{"formula": "PbCdS₂", "sg": "R3̄m, no. 166", "xc": "PBEsol, harmonic", "lowest non-acoustic phonon frequency at Γ using the PBEsol functional (negative values denote imaginary modes) [cm^-1]": 67, "PBEsol maximum zone-center phonon frequency without the nonanalytic term [cm^-1]": 251, "lowest phonon frequency at cell-doubling q-points (PBEsol, negative if imaginary) [cm^-1]": 42, "most negative imaginary-mode wavenumber calculated with the PBEsol functional (0 if none) [cm^-1]": 0, "upper edge of the PBEsol phonon spectrum [cm^-1]": 251, "mean vibrational frequency calculated with the PBEsol functional [cm^-1]": 127}
{"formula": "NaAuTe", "sg": "Cmme, no. 67", "xc": "r2SCAN meta-GGA", "static relative permittivity": 10.9}